DFT results

Task: estimate the DFT-HSE06 result for phosphorus substituting for nitrogen in Ca$_{2}$N (No. 166) (1/16 substitution).
Answer: average DOS within approximately ±0.4 eV of the Fermi level 0.234 states/eV per atom

Q: What does DFT-PBEsol give for HfPt$_{6}$Ag (No. 123)?
A: The average DOS within approximately ±0.4 eV of the Fermi level is 0.787 states/eV per atom.